First-principles data

At the r2SCAN level, CaIr₂As₂ (I4/mmm) shows a density of 10.02 g cm⁻³, an atomization energy per atom of 5.04 eV/atom and an electronic DOS g(EF) of 0.361 per eV per atom.
At the r²SCAN+rVV10 level, AlNbIrTe₅ (P2₁/m) shows a density of 7.12 g cm⁻³, an energy above the convex hull of competing phases of 42 meV/atom, an atomization energy per atom of 4.30 eV/atom and an electronic DOS g(EF) of 0.20 per eV per atom.
At the r²SCAN+DMFT at 600 K with a fixed double counting level, Ba7Mo4Tc4O24 (P-43m) (double counting: fixed, bands: r2scan, kelvin: 600) shows a magnetic-ion share of the DMFT DOS at the gap edge where that share is smaller (0 if gapless or if a wide band sets the gap) of 0.00 %.
At the r2SCAN level, MoMnC (Pna21) shows a net magnetic moment μ of 0.00 μB per atom.